DFT results

When the SnSb2Te4/HfS2 vdW heterojunction is calculated with r2SCAN+rVV10 with HSE06 band edges (remark: unreliable, as it has next to no gap), the E_c(SnSb2Te4) - E_c(HfS2) is 0.267 eV.